Simulation summary

Formula & Symmetry & System & expt. & Theory & Remark & Result \\
\hline
CdI2-type cobalt(II) bromide & - & sheet, 2-layer & - & LDA+U & - & CBM depth below vacuum 4.83 eV \\
Cs2Hg3Se4 & C2/m & neutral cesium monovacancy, simulation box of 36 atoms & undoped Cs2Hg3Se4 (Ibam): band gap 2.6 eV & HSE & - & computed maximum gap around the Fermi energy 1.740 eV; computed gap between the highest occupied and lowest unoccupied levels 0.000 eV \\
LaYAuSi3 & Fmmm & substitutional cadmium on the gold site, 1 out of 4 & - & PET-OMAD-S (machine-learned potential) & - & substitution energy E_sub 1.63 eV \\
Ti3Ni & Imm2 & substitutional aluminum on the nickel site, 20% Al doping & - & GGA-PBEsol & - & DOS near EF (about ±0.4 eV) 1.185 states/eV per atom \\
Hf3ZrPd4Ge4 & Cm & - & - & r²SCAN & - & DOS near EF (about ±0.4 eV) 0.240 states/eV per atom; ZrPdGe–HfPdGe mixing energy (P63mc endmembers as reference) -0.496 meV/atom \\
SnSSe & P63mc & sheet, 4 layers & - & DFT-LDA & doubtful & CBM depth below vacuum 6.38 eV \\
Zr3Ti4As4 & Immm & neutral titanium on the arsenic site (9-fold site), 33-atom supercell, referenced to the pure elements & - & r²SCAN+D3(BJ) & - & E_form 3.75 eV \\
Ag7HgAl4 & C2/m & widely separated impurity pair & - & OFR2 & doubtful: it includes the strain energy of another functional's geometry & defect pairing energy (negative when pairing is favourable) 0.057 eV \\
La6SnP2Se3 & P-1 & neutral selenium self-interstitial, 36-atom supercell, referenced to the pure elements & - & MACE-MPA-0 (machine-learned potential) & - & E_form 0.08 eV \\
Cd3HgTe4 & Amm2 & substitutional sulfur on the tellurium site (next to 4 Cd), 1 out of 16 & - & r²SCAN+D3(BJ)-ATM & doubtful: it includes the strain energy of another functional's geometry & substitution energy E_sub -0.43 eV \\
Ti2RuNiGe2 & Pmn2_1 & (100) surface plane, film 3.8 angstroms in thickness & - & HSE & - & computed electronic band gap 0.00 eV \\
Ta6CN5 & Amm2 & - & - & vdW-DF-C09 & - & DOS near EF (about ±0.4 eV) 0.126 states/eV per atom \\